Formula	Case	Theory	Remark	Result
freestanding (001)-oriented HfO2 thin film 4 cation layers thick, cut from the ferroelectric orthorhombic Pca2_1 phase	polar axis c, with 2 H2O taken up on each face per 26 Å² cell	r²SCAN+rVV10	not checked against measurements; it may have no barrier to the lower form; only metastable	change from the bulk in the spacing between cation layers 1 and 2 (counted from the polarization's positive face) 2.2 %; change from the bulk in the spacing between cation layers 2 and 3 (counted from the polarization's positive face) 0.3 %; change from the bulk in the spacing between cation layers 3 and 4 (counted from the polarization's positive face) 7.3 %
freestanding (001)-oriented ZrO2 thin film 6 cation layers thick, cut from the ferroelectric orthorhombic Pca2_1 phase	polar axis c, with 1 × (3 O replaced by 2 N) on each face per 27 Å² cell, faces named by its polarization as cut	r²SCAN+rVV10	not checked against measurements; the film left that phase as it relaxed, and what it became depends on the search	change from the bulk in the spacing between cation layers 1 and 2 (counted from the polarization's positive face) -0.4 %; change from the bulk in the spacing between cation layers 2 and 3 (counted from the polarization's positive face) -8.9 %; change from the bulk in the spacing between cation layers 3 and 4 (counted from the polarization's positive face) 12.2 %; change from the bulk in the spacing between cation layers 4 and 5 (counted from the polarization's positive face) -12.3 %; change from the bulk in the spacing between cation layers 5 and 6 (counted from the polarization's positive face) 2.8 %
isolated slab with 12 metal-atom layers built from bulk antipolar Pbca Hf0.5Zr0.5O2 in the (100) orientation	indexed on a 10.0 × 5.2 × 5.1 Å cell, Hf and Zr in alternate planes, bare	r²SCAN+rVV10	this method missed its lab check	change from the bulk in the spacing between cation layers 1 and 2 (counted from the surface, mean of both faces) -2.2 %; change from the bulk in the spacing between cation layers 2 and 3 (counted from the surface, mean of both faces) 0.1 %; change from the bulk in the spacing between cation layers 3 and 4 (counted from the surface, mean of both faces) -0.2 %; change from the bulk in the spacing between cation layers 4 and 5 (counted from the surface, mean of both faces) 0.0 %; change from the bulk in the spacing between cation layers 5 and 6 (counted from the surface, mean of both faces) -0.1 %; change from the bulk in the spacing between cation layers 6 and 7 (counted from the surface, mean of both faces) -0.1 %